Computed values

tetragonal Ag6GaHg (space group P4/mmm, no. 123) by PBEsol+D3(BJ) -> volume per atom 16.3 Å^3/atom
Sc2GaAlN4 (space group I-4), +1.5% uniaxial strain along [110] by MACE-MPA-0 (machine-learned potential) -> volume per atom 12.9 Å^3/atom
Hf2ZrNi4Ge2Si2 (space group Immm) by hybrid DFT (HSE06) -> ΔEf -0.87 eV atom⁻¹
orthorhombic ordered TiBr2.5Cl0.5 (space group Amm2, no. 38), on the lattice of Zr2Br5Cl by optB86b-vdW -> density of states within about 0.2 eV of the Fermi energy 1.087 states/eV per atom, electron spin polarization in an energy window around EF 82.99 %, highest spin moment of any atom 0.441 μ_B
orthorhombic BiSb3Y4 (space group Fmmm, no. 69) by DFT (r2SCAN) -> unit-cell edge length a 8.824 Å, b-axis length 8.827 Å, length of lattice vector c 12.47 Å, D_calc 6.357 g/cm^3, ⟨dNN⟩ 3.108 Å
hexagonal Cu3V (space group P6_3/mmc, no. 194) by OFR2 (remark: not the ground state) -> density of states within about 0.2 eV of the Fermi energy 0.858 states/eV per atom, electron spin polarization in an energy window around EF 16.84 %, highest spin moment of any atom 1.574 μ_B
ZnHgSSe (space group P2/m) by DFT (LDA) -> density of states within about 0.2 eV of the Fermi energy 0.281 states/eV per atom
Heusler Co2FeGe, +2% biaxial strain in the (001) plane by DFT (PBEsol) (remark: doubtful: the average over energy may be far from the value at the Fermi level itself, and can even change the other way) -> density of states within about 0.2 eV of the Fermi energy 1.178 states/eV per atom